First-principles data

Formula & Space group & Theory & Result \\
\hline
MgBe$_4$Se$_5$ & I$\bar{4}$, tetragonal & r2SCAN+rVV10 & density 4.04 g/cm3; formation energy ΔE$_{cp}$ relative to the most competing phases 40 meV per atom; cohesive energy per atom 4.09 eV atom⁻¹ \\
GdSAt & Pmmn, orthorhombic & r2SCAN+rVV10 & energy per unit area required to peel a layer from the bulk 12.8 meV/Å^2; exfoliation energy without dispersion correction 2.6 meV/Å^2 \\